Simulation summary

DFT (PBEsol) run on Al3NPSb(010) surface (Cm), 7.3 Å film finished: E_vac − E_CBM = 4.04 eV
DFT-LDA run on FeCoNi (Imm2) finished: a = 2.406 Å, b = 3.481 Å, lattice constant c = 7.349 Å, density = 9.362 g cm⁻³, mean nearest-neighbor separation = 2.406 Å, shortest interatomic distance d_min = 2.406 Å